Q: What does transition-state theory with Eckart tunneling on ωB97M-V//ωB97X-D3(BJ) give for the gas-phase protolysis SiH3OCH3 + H2 → SiH4 + CH3OH (remark: this method missed its lab check on rates)?
A: The log10 of the reaction probability per collision (100 °C, high-pressure limit) is -32.6, the log10 of the reaction probability per collision (200 °C, high-pressure limit) is -26.5, the log10 of the reaction probability per collision (300 °C, high-pressure limit) is -22.5 and the log10 of the reaction probability per collision (400 °C, high-pressure limit) is -19.6.

Task: estimate the HSE06 result for N on the P site adjacent to the P vacancy in indium monophosphide (InP) (charge 0, spin 1/2, about C1 symmetry, nucleus: P with 4 In at 2.54 to 2.63 Å, 6.3 Å from the atom with the most spin) (remark: this charge is never the stable one; the isotropic part lacks core polarization).
Answer: principal ³¹P hyperfine value (smallest in size) 57.0 MHz, principal ³¹P hyperfine value (middle in size) 57.7 MHz and principal ³¹P hyperfine value (largest in size) 65.0 MHz

Q: What does DD-PBE0 on HSE06 geometries give for La on the Hf site in polar orthorhombic hafnium(IV) oxide (space group Pca21) (0 charge state, S = 1/2, symmetry close to C1) (remark: a lower, rearranged state exists; the electron may be partly the host's own)?
A: The net spin on all the Hf atoms is -0.02 electrons, the net spin on all the La atoms is 0.03 electrons and the net spin on all the O atoms is 0.99 electrons.

Task: estimate the harmonic transition-state theory on r2SCAN+rVV10//rev-vdW-DF2 result for MoF6(a) → MoF5(a) + F(a) on Si-terminated Mo3Si(110) predosed to a coverage of 17.7 Mo atoms/nm² (simulation cell of 1.35 nm² in the surface plane) (remark: the same calculation in rev-vdW-DF2 missed its lab check on clean surfaces' barriers; it may split as it lands; no saddle, as the path falls straight to the products; may be too fast, as any rise to the separated fragments isn't counted).
Answer: log10 of the forward rate constant in s⁻¹ (200 °C) 12.4, log10 of the forward rate constant in s⁻¹ (300 °C) 12.5 and log10 of the forward rate constant in s⁻¹ (400 °C) 12.5

Q: What does harmonic transition-state theory on r2SCAN+rVV10//rev-vdW-DF2 give for HF(ad) → F(ad) + H(ad) on the Si-terminated C54-phase TiSi2(111) slab pre-dosed with 15.4 F per nm² (simulation cell of 1.36 nm² in the surface plane) (remark: the same calculation in rev-vdW-DF2 missed its lab check on clean surfaces' barriers; the surface itself rearranges; the layer rearranges into a lower form than its reference; the layer has a lower arrangement that the search missed; counts from the reactant's rearranged layer; may include a further rebuilding of the surface)?
A: The log10 of the forward rate constant in s⁻¹ (200 °C) is 8.1, the log10 of the forward rate constant in s⁻¹ (300 °C) is 8.7 and the log10 of the forward rate constant in s⁻¹ (400 °C) is 9.2.

Task: estimate the optB88-vdW on rev-vdW-DF2 geometries result for an ordered monolayer of the phosphonic acid C7H9O3P (R-PO(OH)2 → RPO3H* + ½ H2, R = benzyl) on pristine Ta(110) (coverage 4.35 molecules nm⁻², 2 per surface cell) (remark: this kind of calculation missed its lab check; such changes were mostly too negative; noisy by about 0.05 eV).
Answer: change in work function on coating -2.37 eV

Task: estimate the LAK on r2SCAN geometries result for a Ga atom (bonded to 4 O at 1.82 to 1.89 Å) (the higher in coupling of 2 such) in amorphous In-Ga-Zn oxide (In:Ga:Zn = 3:2:1) (defect-free, quenched sample 5) (remark: such values missed their lab check; a learned potential made the glass; the sign means little, as η is near 1).
Answer: quadrupole coupling C_Q of ⁷¹Ga -10.7 MHz

Task: estimate the LAK on r2SCAN+rVV10 geometries result for 2H-WSe2 (P63/mmc) with Br on 6.25% of the Se sites (2.0×10²¹ cm⁻³) (bulk layered crystal, periodic array of neutral dopants, at the undoped r2SCAN+rVV10 lattice, no spin-orbit coupling) (remark: the same calculation in HSE06 missed its lab check).
Answer: calculated change in the band gap (undoped host with as many electrons in jellium) 0.000 eV

Task: estimate the r2SCAN result for monolayer Al2S2Se in the α-In2Se3 structure with atomic sequence S–Al–Se–Al–S from bottom to top (polar starting point (bottom metal in tetrahedra, top metal in octahedra), relaxed) (remark: not checked against measurements; another form is lower than the polar one).
Answer: valence band maximum relative to the vacuum above -6.959 eV and conduction band minimum relative to the vacuum above -5.143 eV

Q: What does RPBE on r2SCAN geometries give for vacancy-assisted Si migration in Ni2Al3 (space group P-3m1) (occupying the Al lattice site, associated with a missing Al atom) (remark: not checked against measurements)?
A: The solute-vacancy binding energy (positive if they attract) is 0.12 eV.

Q: What does LAK on r2SCAN geometries give for an O atom (bonded to 1 In and 2 Ga; 2.04 Å from the defect) at an O vacancy (charge +2; the missing O was bonded to 2 In and 1 Ga; nearest metals In at 2.1 Å, In at 2.7 Å, Ga at 3.0 Å, Ga at 3.0 Å and Ga at 3.2 Å) in amorphous In-Ga oxide (In:Ga = 1:1) (remark: such values missed their lab check; a learned potential made the glass; includes a lasting rearrangement of the glass)?
A: The quadrupole coupling C_Q of ¹⁷O is -4.76 MHz.

Q: What does RPBE//rev-vdW-DF2 give for CH3CH(CH3)OH adsorbed on Ru(0001) already carrying 2.0 CH2CHCHCH2 adsorbates per square nanometre (simulation cell of 1.02 nm² in the surface plane) (remark: the same calculation in rev-vdW-DF2 missed its lab check on clean surfaces)?
A: The adsorption energy (negative if bound) is 0.27 eV and the change in adsorption energy from the clean surface (positive if weaker) is 0.29 eV.

Q: What does HSE06 give for the Sc–vacancy pair moving on the Mg sublattice in magnesium monoxide (MgO) (path: the lowest for long-range travel, charge -1) (remark: not checked against measurements)?
A: The lowest principal value of the saddle's elastic dipole less the ground state's orientation average (positive if it expands the crystal) is -4.5 eV, the middle principal value of the saddle's elastic dipole less the ground state's orientation average (positive if it expands the crystal) is -2.1 eV and the highest principal value of the saddle's elastic dipole less the ground state's orientation average (positive if it expands the crystal) is 18.9 eV.

Q: What does harmonic transition-state theory on r2SCAN+rVV10//rev-vdW-DF2 give for the surface reaction MoI4* + SiI3* → MoI3* + SiI4* on the Si-terminated (10-11) surface of hexagonal MoSi2 (remark: the same calculation in rev-vdW-DF2 missed its lab check on barriers; the surface itself rearranges; an adsorbate has partly split)?
A: The log10 of the forward rate constant in s⁻¹ (200 °C, per site at unit coverages) is -9.3, the log10 of the forward rate constant in s⁻¹ (300 °C, per site at unit coverages) is -5.4 and the log10 of the forward rate constant in s⁻¹ (400 °C, per site at unit coverages) is -2.7.

Task: estimate the r2SCAN result for interstitial Mo in amorphous Ge2As3Se5 (q = +1, ensemble mean over amorphous models, lowest-energy site in each) (remark: a learned potential made the glass; the guest binds to a flaw of the glass in some cells).
Answer: Bader charge of Mo 1.09 e and net spin moment 2 μB

Task: estimate the rev-vdW-DF2 result for Ni(CO)* on Si-precovered Ni-terminated δ-Ni2Si(100) (cell axes ordered b < a < c, 15.3 Si per nm²) (simulation cell of 1.05 nm² in the surface plane).
Answer: net Bader charge on the adsorbate -0.46 e, work function change on adsorption 0.12 eV and highest harmonic wavenumber of the adsorbate 2012 cm-1

Q: What does LAK on r2SCAN geometries give for an In atom (bonded to 6 O; 2.45 Å from the defect) at interstitial H (charge +1; as a hydroxyl; nearest metals Zn at 2.2 Å, In at 2.4 Å, In at 2.6 Å, Ga at 2.6 Å and In at 2.9 Å) in amorphous multicomponent oxide with In, Ga and Zn cations in a mole ratio of 3:1:1 (remark: such values missed their lab check, which had only other elements; a learned potential made the glass)?
A: The quadrupole coupling C_Q of ¹¹⁵In is 164 MHz.

Q: What does RPBE//r2SCAN+rVV10 give for the reaction Sn* + 4 F* + 4 NH3(g) → Sn vacancy + Sn(NH2)4(g) + 4 HF(g) at a top Sn atom (originally bonded to 5 O and 1 F) on rutile SnO2(110) fluorinated to a coverage of 9.3 F atoms/nm² (lateral cell area of 1.29 nm²) (remark: r2SCAN+rVV10 missed its lab check on which materials etch; sensitive to the slab's thickness)?
A: The overall reaction energy per atom removed is 4.96 eV.

Task: estimate the RPBE//rev-vdW-DF2 result for the reaction Ni(CH2CHCH2)* → Ni* + CH2CHCH2* on Si-terminated NiSi2(111) precovered with 7.8 Si per nm² (simulation cell of 1.15 nm² in the surface plane) (remark: this method puts whole depositions too far uphill; the surface itself rearranges).
Answer: reaction energy (each species adsorbed separately) -0.32 eV

Task: estimate the PBEsol result for Cl diffusion along the Σ7 (321)[-111] symmetric tilt grain boundary in bcc Mo (remark: the same calculation in r2SCAN missed its lab check).
Answer: energy of the substitutional Cl above the most stable state of Cl there 0.29 eV, energy of the pair of substitutional Cl and a vacancy on Mo sites above the most stable state of Cl there 0.96 eV and energy of the Cl interstitial or interstitialcy above the most stable state of Cl there 0.00 eV

Task: estimate the PBEsol ΔSCF on r2SCAN+rVV10 geometries result for a C atom (bonded to 3 H and N; C-N 1.49 Å; one of 8 alike) of intact adsorbed Ta(NMe2)5 on clean Si-Co-Si trilayer-terminated CoSi2(111) (at a coverage of 0.91/nm²) (remark: not checked against measurements; at best metastable, as a reacted form is lower).
Answer: core-level C 1s binding-energy shift (relative to C bonded to 3 H and N in gaseous Ta(NMe2)5, after adding the adsorbate-free surface's work function) -0.23 eV

Q: What does ωB97M-V//r2SCAN+rVV10 give for the etch step (*O)2SiF2 + HF(g) + NH3(g) → (*O)SiF3 + *OH + NH3(g) (HF breaking the Si-O back bond, with NH3 as the proton's relay) on hydroxylated α-quartz SiO2(0001) surface with a geminal silanol density of 9.7 OH/nm² (lateral cell area of 1.44 nm²) (remark: r2SCAN+rVV10 missed its lab check on barriers; a barrierless path may exist; a higher saddle may lie on the way; the saddle covers only a later part of the step; the saddle covers only part of the step)?
A: The reverse barrier (from the adsorbed products) is 0.24 eV.

Task: estimate the LAK on r2SCAN geometries result for an In atom (bonded to 6 O; 3.47 Å from the defect) at interstitial H (charge -1; as a hydroxyl; nearest metals Zn at 2.3 Å, In at 2.5 Å, In at 2.7 Å, In at 2.8 Å and In at 2.9 Å) in amorphous indium-zinc oxide (2:1 In:Zn) (remark: such values missed their lab check, which had only other elements; a learned potential made the glass; it may ionize in a larger cell; metals trap two of the electrons, and in HSE06 such forms are almost never as stable as charge +1).
Answer: quadrupole coupling C_Q of ¹¹⁵In 187 MHz

Task: estimate the ωB97M-V/SMD//B3LYP-D4 with no outer waters result for aqueous [Ba(C10H12N2O8)(H2O)2]²⁻ (roughly dodecahedral, singlet, ligand bound by 2 amine N and 4 carboxyl O; ligand, in any protonation state: ethylenediaminetetraacetate).
Answer: intrinsic atomic orbital charge on Ba 1.81 e, intrinsic atomic orbital charge on the ethylenediaminetetraacetate ligand -3.79 e, mean intrinsic atomic orbital charge per water ligand -0.01 e and intrinsic atomic orbital charge on the most positive H 0.421 e